First-principles data

fourth intermediate in the aqueous cleavage of the Si-N bond of Si(NH2)2(OH)-N(SiH3)2 (a cluster model of silicon nitride) by H2F3⁻, 3 further explicit waters, etchant at 1 mol/L, associative path; at this point: adduct
functional: B3LYP-D4/C-PCM
length of the Si–N bond to the leaving group: 2.011 Å

CH2CCN* dissociating to CH2CC* + N* on Al/Cu-terminated θ-CuAl2(101)
functional: optB88-vdW//rev-vdW-DF2
remark: the same calculation in rev-vdW-DF2 missed its lab check
reaction barrier measured from the adsorbed reactant: 0.68 eV

surface step Al(C2H5)3(ads) → Al(C2H5)2(ads) + C2H5(ads) on Al/Ni-terminated NiAl(110) with a preadsorbed iPr-amd coverage of 0.6 nm⁻², 1.64 nm² cell, iPr-amd: N,N'-diisopropylacetamidinate
functional: harmonic transition-state theory on rev-vdW-DF2
remark: this method missed its lab check on clean surfaces' barriers; may be too fast, as any rise to the separated fragments isn't counted
lg(k_fwd/s⁻¹) at 200 °C: 9.6
lg(k_fwd/s⁻¹) at 300 °C: 10.1
lg(k_fwd/s⁻¹) at 400 °C: 10.5
log10(s_r) at 300 °C, with s_r the reactive sticking coefficient without blocking by the layer: 0.0

RuAl (space group Pm-3m), antisite disorder, long-range order parameter 0.75, where 1 is ordered and 0 random, begun with parallel moments
functional: r²SCAN on PBEsol geometries
remark: some moments ended antiparallel, which may not be the lowest order; this functional tends to overestimate metals' moments
mean absolute local magnetic moment: 0.08 μ_B
largest local magnetic moment magnitude: 1.54 μ_B

γ-InSe (R3m) doped with Sn on 2% of the In sites (3.4×10²⁰ cm⁻³), bulk layered crystal, periodic array of neutral dopants, site beside 3 Se and 1 In (in its layer's upper half, along z), at the undoped r2SCAN+rVV10 lattice, site symmetry m, no spin-orbit coupling
functional: r²SCAN on r²SCAN+rVV10 geometries
remark: not checked against measurements; another form is close in energy, and other methods may prefer it; its carriers are neither clearly free nor bound; the conduction band edge is ill-defined
shift ΔE of the lowest CBM-derived majority-spin level upon doping: -0.259 eV
spectral weight carried by the lowest component of the split majority-spin conduction band edge: 49 %
energy shift upon doping of the second-lowest majority-spin level of the split conduction band minimum: 0.171 eV
majority-spin weight of the second-lowest level split from the CBM: 49 %

zircon-type HfSiO4, Si_Hf–B_Si complex, charge -2, Cs symmetry, local vibrational mode: the highest of 3, in a phonon gap
functional: r2SCAN meta-GGA
KE(defect B)/KE(mode): 0.36
mode kinetic energy fraction on O at 1.46 Å from the defect B atom (higher value of 2 such neighbors): 0.25
fraction of the mode's kinetic energy on an O atom 1.46 Å from the defect's B (smaller fraction of 2 such atoms): 0.22
mode kinetic energy fraction on O at 1.55 Å from the defect B atom (higher value of 2 such neighbors): 0.05
fraction of the mode's kinetic energy on an O atom 1.55 Å from the defect's B (smaller fraction of 2 such atoms): 0.05
inclination to the c axis of the motion of the boron atom in the defect: 3 degrees

anatase TiO2 (space group I41/amd, #141), Cr_Ti defect, charge +1, spin 1/2, about Cs symmetry, nucleus: Ti with 6 O at 1.87 to 2.02 Å, 3.0 Å from the atom with the most spin, mean of 2 alike
functional: PBEsol on HSE06 geometries
local spin population from Voronoi analysis: 0.011 electrons

Al7BN8 (space group Cm, #8), Pt_B defect, ordered alloy
functional: r2SCAN meta-GGA
remark: the spin is unsure
Pt local moment for q = +1 (PAW sphere): 0.86 μ_B
Pt local moment for q = -2 (PAW sphere): 0.58 μ_B